{"formula": "short-circuited TiN(111)/Pca2_1-ZrO₂(001)/TiN(111) heterostructure with each electrode terminated by its Ti plane", "case": "8 cation planes thick, rock-salt TiN strained to fit the film, abrupt single-domain model, polarization counted from cubic fluorite, with 1/2 N added for each outermost cation at its top interface, polarized toward the top interface, at the interface that the polarization points away from", "xc": "r2SCAN+rVV10", "remark": "not checked against measurements", "areal density of contacts from the film's O to the electrode's Ti [per nm²]": 22.5, "shortest length of contacts from the film's O to the electrode's Ti [Å]": 2.08, "mean length of contacts from the film's O to the electrode's Ti [Å]": 2.15, "areal density of contacts from the film's Zr to the electrode's Ti [per nm²]": 25.0, "shortest length of contacts from the film's Zr to the electrode's Ti [Å]": 2.90, "mean length of contacts from the film's Zr to the electrode's Ti [Å]": 3.43}
{"formula": "short-circuited TiN(001)/PbZr₀.₅Ti₀.₅O₃(001)/TiN(001) heterostructure with PbZr₀.₅Ti₀.₅O₃ in the tetragonal P4mm phase", "case": "16 cation planes thick, ending in (Zr,Ti)O2 below and PbO above, ordered alloy, rock-salt TiN strained to fit the film, abrupt single-domain model, polarized away from the top interface, at the interface that the polarization points away from", "xc": "r2SCAN+rVV10", "remark": "not checked against measurements; the electrode is strained by up to 5.5%", "areal density of contacts from the film's O to the electrode's Ti [per nm²]": 6.3, "shortest length of contacts from the film's O to the electrode's Ti [Å]": 1.76, "mean length of contacts from the film's O to the electrode's Ti [Å]": 1.78, "areal density of contacts from the film's Pb to the electrode's Ti [per nm²]": 31.4, "shortest length of contacts from the film's Pb to the electrode's Ti [Å]": 3.12, "mean length of contacts from the film's Pb to the electrode's Ti [Å]": 3.56}